Simulation summary

When CoAuSn2 [P-3m1] is calculated with AM05, the density of states within about 0.2 eV of the Fermi level is 0.582 states/eV per atom and the mean Fermi velocity is 5.903 10⁵ m/s.